Formula, Symmetry, Theory, Heat of formation [eV atom⁻¹]
ordered Zr0.5Ti1.5Ta3Si4, "P1, No. 1", DFT (r2SCAN), -0.7